Simulation summary

We ran r2SCAN on a largely disordered HfPt electrode on a-ZrO2, with 7 O/nm² at the interface (remark: a learned potential made the glass) and found that its vacuum work function of the separated metal slab is 4.513 eV. When a crystalline MgMo electrode on a-ZrO2 is calculated with r2SCAN (remark: a learned potential made the glass), the vacuum work function of the separated metal slab is 3.655 eV and the ideal work of separation with unrelaxed surfaces is 2.658 J m⁻². When crystalline Rh on amorphous Al2O3 with 4.5 O/nm² between them is calculated with r2SCAN (remark: a learned potential made the glass), the vacuum work function of the separated metal slab is 5.926 eV and the ideal work of separation with unrelaxed surfaces is 1.633 J m⁻². We ran r2SCAN on a crystalline ZrC electrode on a-HfSiO4, with 4.5 O/nm² at the interface (remark: a learned potential made the glass) and found that its vacuum work function of the separated metal slab is 4.463 eV. We ran r2SCAN on a crystalline TaZrC2 electrode on a-Al2O3 (remark: a learned potential made the glass) and found that its vacuum work function of the separated metal slab is 3.259 eV and its ideal work of separation with unrelaxed surfaces is 1.626 J m⁻². When a CoTc electrode on a-HfSiO4 is calculated with r2SCAN (remark: a learned potential made the glass), the vacuum work function of the separated metal slab is 4.444 eV and the ideal work of separation with unrelaxed surfaces is 1.320 J m⁻². When Ta3Rh on amorphous HfO2 is calculated with r2SCAN (remark: a learned potential made the glass), the vacuum work function of the separated metal slab is 4.025 eV and the ideal work of separation with unrelaxed surfaces is 3.288 J m⁻². When a largely disordered Cd electrode on a-HfO2, with 7 O/nm² at the interface is calculated with r2SCAN (remark: a learned potential made the glass), the vacuum work function of the separated metal slab is 4.942 eV. When crystalline WZrC2 on amorphous ZrO2 with 4.5 O/nm² between them is calculated with r2SCAN (remark: a learned potential made the glass), the vacuum work function of the separated metal slab is 4.927 eV. We ran r2SCAN on a Zn3Ni electrode on a-Al2O3 (remark: a learned potential made the glass) and found that its vacuum work function of the separated metal slab is 4.108 eV and its ideal work of separation with unrelaxed surfaces is 0.796 J m⁻². We ran r2SCAN on an AlSi3 electrode on a-ZrO2 (remark: a learned potential made the glass) and found that its vacuum work function of the separated metal slab is 4.313 eV and its ideal work of separation with unrelaxed surfaces is 2.425 J m⁻². When a Be3Au electrode on a-Al2O3 is calculated with r2SCAN (remark: a learned potential made the glass), the vacuum work function of the separated metal slab is 4.171 eV and the ideal work of separation with unrelaxed surfaces is 2.463 J m⁻². When a crystalline IrRu electrode on a-ZrO2, with 2 O/nm² at the interface is calculated with r2SCAN (remark: a learned potential made the glass), the vacuum work function of the separated metal slab is 5.785 eV and the ideal work of separation with unrelaxed surfaces is 1.926 J m⁻². We ran r2SCAN on a crystalline Ta3Os electrode on a-Al2O3, with 7 O/nm² at the interface (remark: a learned potential made the glass) and found that its vacuum work function of the separated metal slab is 4.974 eV and its ideal work of separation with unrelaxed surfaces is 2.030 J m⁻². We ran r2SCAN on a largely disordered LaPt electrode on a-HfO2, with 7 O/nm² at the interface (remark: a learned potential made the glass) and found that its vacuum work function of the separated metal slab is 3.371 eV. We ran r2SCAN on a Nb3La electrode on a-Al2O3 (remark: a learned potential made the glass) and found that its vacuum work function of the separated metal slab is 2.683 eV and its ideal work of separation with unrelaxed surfaces is 2.403 J m⁻². When Mn3W on amorphous Al2O3 is calculated with r2SCAN (remark: a learned potential made the glass), the vacuum work function of the separated metal slab is 4.162 eV and the ideal work of separation with unrelaxed surfaces is 2.464 J m⁻². We ran r2SCAN on a largely disordered IrY electrode on a-Al2O3, with 2 O/nm² at the interface (remark: a learned potential made the glass) and found that its vacuum work function of the separated metal slab is 3.194 eV and its ideal work of separation with unrelaxed surfaces is 3.537 J m⁻². We ran r2SCAN on La3Y on amorphous HfO2 (remark: a learned potential made the glass) and found that its vacuum work function of the separated metal slab is 2.814 eV. We ran r2SCAN on a crystalline Hf3MoC4 electrode on a-ZrO2, with 7 O/nm² at the interface (remark: a learned potential made the glass) and found that its vacuum work function of the separated metal slab is 5.277 eV. When a crystalline MoYC2 electrode on a-Al2O3, with 4.5 O/nm² at the interface is calculated with r2SCAN (remark: a learned potential made the glass), the vacuum work function of the separated metal slab is 3.642 eV. When a crystalline Hf3YC4 electrode on a-ZrO2, with 2 O/nm² at the interface is calculated with r2SCAN (remark: a learned potential made the glass), the vacuum work function of the separated metal slab is 4.415 eV and the ideal work of separation with unrelaxed surfaces is 4.154 J m⁻². We ran r2SCAN on an Y3Ta electrode on a-HfO2 (remark: a learned potential made the glass) and found that its vacuum work function of the separated metal slab is 3.025 eV. When a Ni3Ru electrode on a-HfSiO4 is calculated with r2SCAN (remark: a learned potential made the glass), the vacuum work function of the separated metal slab is 4.443 eV and the ideal work of separation with unrelaxed surfaces is 1.141 J m⁻². When a crystalline Nb3TiC4 electrode on a-HfO2, with 7 O/nm² at the interface is calculated with r2SCAN (remark: a learned potential made the glass), the vacuum work function of the separated metal slab is 5.440 eV. We ran r2SCAN on a crystalline Ti3MoC4 electrode on a-HfSiO4, with 7 O/nm² at the interface (remark: a learned potential made the glass) and found that its vacuum work function of the separated metal slab is 5.190 eV. When a largely disordered Al3Pt electrode on a-ZrO2, with 7 O/nm² at the interface is calculated with r2SCAN (remark: a learned potential made the glass), the vacuum work function of the separated metal slab is 4.399 eV. We ran r2SCAN on a crystalline Cr3Au electrode on a-ZrO2 (remark: a learned potential made the glass) and found that its vacuum work function of the separated metal slab is 4.148 eV and its ideal work of separation with unrelaxed surfaces is 2.695 J m⁻². We ran r2SCAN on a Hf3Ru electrode on a-ZrO2 (remark: a learned potential made the glass) and found that its vacuum work function of the separated metal slab is 3.654 eV and its ideal work of separation with unrelaxed surfaces is 3.984 J m⁻². When Pt3Hf on amorphous ZrO2 is calculated with r2SCAN (remark: a learned potential made the glass), the vacuum work function of the separated metal slab is 4.464 eV and the ideal work of separation with unrelaxed surfaces is 2.142 J m⁻². When a crystalline HfTi electrode on a-Al2O3 is calculated with r2SCAN (remark: a learned potential made the glass), the vacuum work function of the separated metal slab is 4.055 eV and the ideal work of separation with unrelaxed surfaces is 4.049 J m⁻². When a crystalline Mo electrode on a-HfSiO4 is calculated with r2SCAN (remark: a learned potential made the glass), the vacuum work function of the separated metal slab is 4.604 eV and the ideal work of separation with unrelaxed surfaces is 1.367 J m⁻².